DFT results

band alignment in G0W0 (on r²SCAN's bands) gives the (010) surface plane of BiGaS3 (Ama2, orthorhombic) an IP (G0W0) of 7.18 eV and a G0W0 electron affinity of the most stable surface of 4.55 eV.
GGA-PBE predicts that the (111) surface plane of fluorite-type niobium dihydride has an E_surf of 1.14 J m-2.
PBEsol gives Si: the Si(001) surface with 1 B and 2 Si added, structure bd76ed a net change in energy since the start of -2.22 eV.
r²SCAN+rVV10 gives the (001) surface plane of BiTiO3Cl (C2/m, monoclinic) a semilocal electron affinity χ = E_vac − EC of 4.28 eV and a VBM depth below vacuum (semi-local functional) of 7.10 eV.
r²SCAN predicts that Mg3Hf2Pd3 (P4mm) has a mass per unit volume of 8.74 g/cm³, a decomposition energy ΔEd (compound minus competing phases) of 0 meV per atom, a crystal binding energy relative to isolated atoms of 4.35 eV per atom and a Fermi-level density of states of 0.47 per eV per atom.
HSE gives NaGe2N3 (Imm2, orthorhombic) a computed direct band gap of 2.73 eV.
r²SCAN+rVV10 gives the (111) surface of Ba2ZnAsN (P4/mmm) (remark: perhaps lowered by a distortion) an E_surf of 0.51 J m-2.
r²SCAN gives HfZrO4 (P21) a computed direct band gap of 4.71 eV.